compound  symmetry  case  method  remark  result
bixbyite In2O3  Ia-3  Li on In's site, charge -2, on the In site with 6 O at 2.13 to 2.23 Å, atom: O with 1 Li at 2.06 Å and 3 In at 2.13 to 2.17 Å, 2.1 Å from the defect  r2SCAN meta-GGA  -  net Bader charge on O in the ground state -1.29 e; Δq_Bader(O) relative to the pristine bulk 0.00 e
GaN(101̄0) with one NH₂ on each surface Ga atom and one H on each surface N atom  -  O atom (in ClMoO2; bonded to Mo) of the adsorbed product of the step N-H* + MoO2Cl2 → N-MoO2Cl* + HCl, adsorbed at a surface density of 1.01 × 10¹⁴ per cm²  r²SCAN on r²SCAN+rVV10 geometries  the product may have lower forms  O Bader charge (ground state) -0.82 e
monoclinic indium gallium zinc oxide  P2/m, monoclinic  H–vacancy complex (Hᵢ–Vac_In), Ga and Zn arranged in rows, -2 charge state, 6-fold oxygen-coordinated In site, bond lengths 2.15 to 2.21 Å  r2SCAN meta-GGA  -  net Bader charge of one oxygen atom located 1.5 Å from the centre of the defect -1.30 e; average net Bader charge of 4 oxygen atoms at a distance of 2.5 Å from the defect centre -1.29 e; average net Bader charge of 2 indium atoms at a distance of 2.9 Å from the defect centre 1.94 e; average net Bader charge of 2 oxygen atoms at a distance of 3.0 Å from the defect centre -1.28 e; net Bader charge of one zinc atom located 3.1 Å from the centre of the defect 1.33 e; net Bader charge of one indium atom located 3.2 Å from the centre of the defect 1.94 e
monoclinic hafnium(IV) oxide  P2₁/c, monoclinic  O–W complex (Oᵢ–W_Hf), net charge 0 e  r2SCAN meta-GGA  -  net Bader charge of one oxygen atom located 1.0 Å from the centre of the defect -1.16 e; net Bader charge of one oxygen atom located 1.8 Å from the centre of the defect -1.13 e; net Bader charge of one oxygen atom located 1.9 Å from the centre of the defect -1.19 e; net Bader charge of one oxygen atom located 2.1 Å from the centre of the defect -1.29 e; net Bader charge of one oxygen atom located 2.4 Å from the centre of the defect -1.30 e; net Bader charge of one oxygen atom located 2.5 Å from the centre of the defect -1.18 e
monoclinic gallium sesquioxide  -  F–C complex (F_O–C_O), charge state +1, at the O site coordinated by 3 Ga at 1.84–1.94 Å  r2SCAN meta-GGA  -  net Bader charge of one oxygen atom located 3.5 Å from the centre of the defect -1.29 e; net Bader charge of one oxygen atom located 3.7 Å from the centre of the defect -1.30 e; net Bader charge of one oxygen atom located 3.8 Å from the centre of the defect -1.30 e; net Bader charge of one gallium atom located 4.0 Å from the centre of the defect 1.90 e; net Bader charge of one gallium atom located 4.6 Å from the centre of the defect 1.97 e
α-quartz GeO2  P3121  vacancy of Ge, charge 0  r2SCAN meta-GGA  -  net Bader charge of one oxygen atom located 4.0 Å from the centre of the defect -1.24 e; net Bader charge of one oxygen atom located 4.1 Å from the centre of the defect -1.26 e; net Bader charge of one oxygen atom located 5.7 Å from the centre of the defect -1.26 e
a-Al₂O₃ with F coverage of 7.2 nm⁻²  -  surface O atom (bonded to 3 Al, and to Zr of the adsorbate; 1.7 Å below the adsorbate-free surface's top heavy atom) beside intact adsorbed ZrCl4, adsorbed at a surface density of 0.90 × 10¹⁴ per cm²  r²SCAN on r²SCAN+rVV10 geometries  one small patch, and a learned potential made the glass; the surface is metastable, as it has a lower form; a bond of the surface opens  O Bader charge (ground state) -1.63 e; Bader charge on O in the core-hole state, including the charge of the hole -0.95 e
2×1-reconstructed Si(100) slab with both atoms of every dimer singly H-terminated  -  O atom (in C5H3F6O2; bonded to C, and to Si of the surface; accepting an H bond from O) of reacted hexafluoroacetylacetone (enol) (turned into C5H3F6O2 (with H from the slab, on Si)), adsorbed at a surface density of 0.85 × 10¹⁴ per cm²  r²SCAN on r²SCAN+rVV10 geometries  other products may be lower  O Bader charge (ground state) -1.39 e; Bader charge on O in the core-hole state, including the charge of the hole -0.82 e; core-hole-induced increase in the adsorbate's Bader electron count (overestimates CT) 0.19
alpha-quartz silicon(IV) oxide  P3₂21, trigonal  S–As complex (S_O–As_Si), net charge -1 e  r2SCAN meta-GGA  -  O Bader charge averaged over 2 atoms of the type with the lower signed value among 2 types 2.2 Å from the defect center -1.48 e; q_Bader(O) for one atom 2.2 Å from the defect center (higher of 2 distinct values at this distance) -1.42 e; net Bader charge of one silicon atom located 2.7 Å from the centre of the defect 3.10 e; net Bader charge of one silicon atom located 3.1 Å from the centre of the defect 3.21 e; net Bader charge of one silicon atom located 3.3 Å from the centre of the defect 3.22 e; net Bader charge of one oxygen atom located 3.4 Å from the centre of the defect -1.61 e
HfZrO4  Pc  interstitial H next to interstitial H, polar orthorhombic phase, Hf and Zr in alternate (001) planes, charge -2, atom: O with 2 Hf at 2.05 to 2.44 Å, 2 Zr at 2.09 to 2.33 Å and 2 O at 2.45 to 2.50 Å, 2.2 Å from the defect  r2SCAN meta-GGA  -  net Bader charge on O in the ground state -1.31 e; Δq_Bader(O) relative to the pristine bulk 0.01 e
gaseous bis(1-dimethylamino-2-propoxo)nickel (Ni(dmap)2)  -  O atom (bonded to C and Ni; one of 2 alike), isolated-molecule calculation  r²SCAN on r²SCAN+rVV10 geometries  -  O Bader charge (ground state) -1.13 e; Bader charge on O in the core-hole state, including the charge of the hole -0.69 e
baddeleyite (zirconium(IV) oxide)  -  As at the Zr position (As_Zr), charge +1, atom: O with 1 As at 1.87 Å and 2 Zr at 2.11 Å, 1.9 Å from the defect  r2SCAN meta-GGA  -  net Bader charge on O in the ground state -1.25 e; Δq_Bader(O) relative to the pristine bulk 0.05 e